{"compound": "Hf2RuPd", "space_group": "Fm-3m, No. 225", "method": "r²SCAN", "electron mean free path λ (300 K) [nm]": 3.997}
{"compound": "Ba2NiGe", "space_group": "R3m, No. 160", "method": "r²SCAN", "remark": "doubtful", "electron mean free path λ (300 K) [nm]": 7.193}
{"compound": "SrAuSn", "space_group": "P6_3/mmc, No. 194", "system": "in the BaAuSn lattice", "method": "PBEsol", "electron mean free path λ (300 K) [nm]": 1.779}
{"compound": "NbVRe2", "space_group": "Fm-3m, No. 225", "method": "r²SCAN", "electron mean free path λ (300 K) [nm]": 18.98}